Calculated properties

We ran r2SCAN+U on lutetium iron garnet (Lu3Fe5O12) and found that its bulk modulus is 171 GPa.
We ran r2SCAN+rVV10 on CsBa4Ge5 (space group Cmcm) (remark: the magnetic order is undecided) and found that its largest atomic moment is 0.06 μB, its magnetisation is 0.01 T and its size of the spin polarisation at Fermi level is 4 %.
When a neutral manganese vacancy defect (VMn) in LaMnBi2 (space group No. 129) (Mn-rich) is calculated with r2SCAN, the formation energy is 0.0 eV.
We ran r2SCAN+U on βII-lithium cobalt silicate and found that its volume is 10 Å³/atom.
When Cd(OH)F (space group Pnma) is calculated with HSE06+D3, the formation energy is -1.6 eV/atom.
We ran r2SCAN on thallium gallium diselenide (space group No. 140) and found that its formation energy is -0.1 eV/atom.
We ran r2SCAN on the (0001) surface of CsC9 (space group P6/mmm) and found that its surface energy is 0.1 J/m2.
When CoNiSi2 (space group No. 146) is calculated with r2SCAN, the net magnetic moment is 0.0 μB/atom.
When PtSnO4 (space group No. 62) is calculated with r2SCAN+rVV10, the net magnetic moment is 0.0 μB/atom.
When Mg5FeGeO8 (space group Immm) is calculated with HSE06, the computed band gap is 3.1 eV.
We ran r2SCAN+rVV10 on ZnInGaSnAs2P2 (space group No. 1) and found that its binding energy of a hydrogen-like donor is 4.9 meV, its orbital radius of a hydrogen-like donor is 108.0 Å and its static permittivity that screens a point charge is 13.6.
We ran HSE06 on Li8Ga2As2S3 (space group P-3m1) and found that its computed least direct gap is 1.77 eV and its computed band gap with spin-orbit coupling is 1.71 eV.
We ran r2SCAN+rVV10 on Cs8PdI6 (space group P4/mmm) and found that its net magnetic moment is 0.0 μB/atom.
When Sc2Co3Ga (space group No. 164) is calculated with r2SCAN, the largest atomic moment is 1.10 μB, the magnetisation is 0.00 T, the size of the spin polarisation at Fermi level is 0.00 % and the lead of parallel spins over the best other order is -53 meV per magnetic atom.
When SrMn4S5 (space group No. 166) is calculated with r2SCAN+rVV10, the density-of-states mass of the electrons is 2.53 mₑ, the density-of-states mass of the holes is 1.26 mₑ, the electrons' least distance to the next band, among the states near their edge is 0.49 eV, the electron mass in the lightest direction is 0.65 mₑ, the electron mass in the heaviest direction is 8.27 mₑ and the distance from the electrons' edge to the other spin's is 0.00 eV.
We ran r2SCAN on delafossite YCuO2 (space group R-3m) and found that its hole self-trapping energy is 0.17 eV and its depth of the self-trapped hole's level is 0.67 eV.